[optPBE-vdW] monoclinic C6H9TlF3NO in No. 14 (remark: doubtful): direction-averaged hole mass mh (harmonic mean) = 6.728 m0
[GGA-PBEsol] rhombohedral Bi2RuTiO6 in No. 166: volume = 12.4 Å3/atom